Simulation summary

tetragonal TaWSe$_8$ (No. 89)
functional: r2SCAN
density of states within about 0.2 eV of the Fermi level: 0.274 states/eV per atom